Computed values

Q: What does HISS give for O(C)-H(i) in 4H-silicon carbide (P63mc, hexagonal) (on the quasi-cubic site of C, net spin 1 μB at charge 0 and 0 μB at charge -1, in a metastable form at charge 0) (remark: from an extrapolated curve; such values missed their lab check)?
A: The Franck–Condon relaxation energy in charge state -1 after a vertical transition from charge state 0 is 1.32 eV.

Q: What does DFT (r2SCAN) give for a Si dangling bond (backed by three O) with added OH near the interface of SiO2 on Si(001) (model 2) (2.6 Å into the amorphous SiO2 from interface 1) (remark: one site in one model; the site was built around H, so may be tight; a lower structure may be missing; its depth differs with its charge; not checked against measurements)?
A: The passivation reaction energy (negative if exothermic) exchanging atoms with O2 molecules and H2 molecules at a Fermi level at mid-gap of Si is -5.55 eV and the defect passivation energy with H2O as the reactant and 1/2 H2 as the byproduct (Fermi energy at the center of the silicon bandgap, negative if exothermic) is -3.06 eV.

Q: What does DFT (r2SCAN) give for a freestanding [100]-oriented nanowire, 2.53 nm in diameter, of scandium trialuminide (Pm-3m, cubic) (120 atoms per repeat, as Al90Sc30)?
A: The proportion of bulk bonds up to 3.47 Å long missing from the unrelaxed as-cut structure is 11 % and the fraction of undercoordinated atoms in the ideal bulk-cut structure is 37 %.

Q: What does DFT-PBEsol give for the band of the O-H stretch of hydrogen-bonded OH bonded to two Hf (the 3rd highest in wavenumber of 3 such; one mode per cell) at the reacting site after the step O-H* + TiCl4 → O-TiCl3* + HCl on hydroxylated monoclinic HfO2(-111) with terminal and bridging OH densities of 2.3 and 2.3 nm⁻² respectively (1.3 nm² cell) (remark: the product may have lower forms)?
A: The average interatomic distance in the bonds that stretch is 1.034 Å.

Task: estimate the r2SCAN+rVV10 result for the band of the bend of OH bonded to Si (mixed with the Si-O stretch of OH bonded to Si; the 2nd highest in wavenumber of 3 such; one mode per cell) at the reacting site before the step (O)2Hf(NEtMe)2* + H2O → (O)2Hf(NEtMe)(OH)* + HNEtMe (earlier: Hf(NEtMe)4 binds at O-H and loses NEtMe as HNEtMe, then the grafted group loses NEtMe as HNEtMe to another O-H) on amorphous SiO2 slab bearing 4.1 OH per square nanometer of surface (1.5 nm² cell) (remark: one small patch, and a learned potential made the glass).
Answer: contribution of the assigned motion to the band 40 %

Q: What does LAK on r2SCAN geometries give for bulk AlAs (F-43m) in which 1.56% of the arsenic sites are occupied by carbon (impurity density 3.4×10²⁰ cm⁻³) (periodic array of neutral dopants, at the undoped r2SCAN lattice, no spin-orbit coupling) (remark: not checked against measurements)?
A: The E_V − E_F is 0.086 eV and the depth of the Fermi level below the CBM is 2.238 eV.

Q: What does RPBE//r2SCAN+rVV10 give for the reaction La* + 3 Cl* + 2 H2(g) → La vacancy + LaH2Cl(g) + 2 HCl(g) at a top La atom (originally bonded to 8 Cl) on LaCl3(10-10) (1.96 nm² cell) (remark: r2SCAN+rVV10 missed its lab check on which materials etch)?
A: The overall reaction energy per atom removed is 6.89 eV.

Q: What does DFT (LDA) give for tetragonal (P42/nmc) ZrO2 with N on 3.12% of the anion sites and Cl on 3.12% of the anion sites (stress-free, Zr32O60N2Cl2 cell) (remark: the same calculation in r2SCAN+rVV10 missed its lab check; the tetragonal cell is distorted, and is tetragonal only on average; linear only in small fields; functionals disagree widely)?
A: The ⟨ε^S⟩, static relative permittivity is 50.7, the ε_min^S (static, smallest principal value) is 21.5, the intermediate principal low-frequency dielectric constant at constant strain, ionic plus electronic is 53.2 and the largest principal static dielectric constant at fixed strain is 77.4.

Q: What does DFT (r2SCAN) give for S(O)-V(O) in tetragonal rutile tin dioxide (in the lowest form on its migration path) (remark: a rival form or path lies close; not checked against measurements)?
A: The Ω_rel for q = +2 with E_F at the valence-band maximum is 11.8 Å^3 and the relaxation volume in charge state +2 with the Fermi level at the conduction band minimum is 28.9 Å^3.

Q: What does PBEsol ΔSCF on r2SCAN geometries give for Ta(W)-H(i) in 2H-tungsten diselenide (P63/mmc, hexagonal) (2H polytype, at the measured lattice, charge 0, atom: Se with 2 W at 2.54 Å and 1 Ta at 2.55 Å, 2.5 Å from the defect) (remark: such values missed their lab check, which had only other elements)?
A: The Se 3d BE shift vs. pristine crystal is -0.21 eV.

Task: estimate the PBEsol on rescaled r2SCAN geometries result for the Pt-C pair (Pt on Ni's site and C off-centre on a vacant Ni site) in NiSi (Pnma) (MnP type structure, 96-site supercell, 3.28 Å apart, on lattice sites 2.65 Å apart, sharing 1 host neighbour, C beside 4 Si and 1 Ni) (remark: not checked against measurements; may include binding to the vacancy beside C; the interaction reaches far, so further shells and periodic images may matter).
Answer: binding energy (positive for attraction) 0.254 eV

Task: estimate the RPBE on r2SCAN geometries result for Rh solute in niobium disilicide (P6222, hexagonal) (rich limits set by the pure elements or spontaneous vacancies, ignoring other compounds) (remark: the same calculation in r2SCAN missed its lab check).
Answer: equilibrium activation energy for diffusion by the Si vacancy mechanism, relative to its most stable site (Nb-rich limit) 1.96 eV and Q (V_Si mechanism, equilibrium, Si-rich, from the most stable site) 4.44 eV